Computed values

1. SrAuCuSi2 [I-4m2]: DFT (r2SCAN) density of states within about 0.2 eV of the Fermi level 0.297 states/eV per atom, Drude plasma energy (mean over directions) 5.551 eV, Drude plasma energy (in the basal plane) 5.259 eV, Drude plasma energy (along c) 6.094 eV, resistivity times mean free path, ρλ (mean over directions) 13.84 10⁻¹⁶ Ω m², resistivity times mean free path, ρλ (in the basal plane) 15.47 10⁻¹⁶ Ω m²
2. Si2CGe [I-42d]: r²SCAN0 calculated smallest direct gap 1.942 eV